r²SCAN gives Hg3Ga6S11 (P1) a V/N of 23.6 Å3/atom.

PBE predicts that PbHf2O5 (Amm2) has a ΔH_f of -2.82 eV per atom.

r²SCAN gives Ta3Ge2 (P4/mbm) a V/N of 16.5 Å3/atom.

r2SCAN+D4 gives lutetium oxyiodide (P4/nmm) a mass per unit volume of 7.67 g/cm3 and an energy relative to competing phases of -80 meV atom⁻¹.

PBE gives ScTi2B2N2 (R-3m) a ΔH_f of -1.46 eV per atom.

r2SCAN+D3 gives ZnSc2S4 (Fd-3m) a ΔH_f of -1.86 eV per atom.

Experiment gives Hg3Te2I2 (monoclinic, C2/c) a density of 7.508 g/cm³ (calculated from X-ray cell). rev-vdW-DF2 gives Hg3Te2I2 (C2) a mass per unit volume of 7.16 g/cm3 and an energy relative to competing phases of 18 meV atom⁻¹.

HSE06 gives SrPtO3 (P63/mmc) a theoretical E_gap of 3.43 eV.

r2SCAN+U predicts that Li9Ni4Ti3O16 (R3m) has a largest local moment of 1.45 μB, a magnetization of 0.21 T, an absolute spin polarisation at the Fermi level of 99 % and an energy of the lowest non-ferromagnetic order relative to the ferromagnetic state of 69.7 meV per magnetic atom.

r²SCAN gives mercury(I) sulfate (P2) (non-spin-polarized) a mass per unit volume of 6.40 g/cm3 and a cohesive energy E_c of 3.16 eV per atom.

r²SCAN gives CaMn4Fe3O12 (Im-3) a mass per unit volume of 5.29 g/cm3, an energy relative to competing phases of 91 meV atom⁻¹, a cohesive energy E_c of 5.14 eV per atom and a DOS(E_F) of 0.27 per eV per atom.

r2SCAN+U predicts that Ni5O4(AsO4)2 (C2) has a mass per unit volume of 5.22 g/cm3.

HSE06 gives AuAlS2 (I-42d) a V/N of 20.9 Å3/atom.

r²SCAN gives Fe6PtGa (P4/mmm) a theoretical E_gap of 0.00 eV.

r²SCAN gives MgMn2 (P63/mmc) a magnetic moment per atom of 0.00 μ_B/atom.

r2SCAN+U gives Rb3CoO3Br (P-1) a V/N of 23.7 Å3/atom.